Compound; Space group; Functional; Formation energy from the elements [eV/atom]
BiSb3O8; C2; DFT (PBEsol); -1.43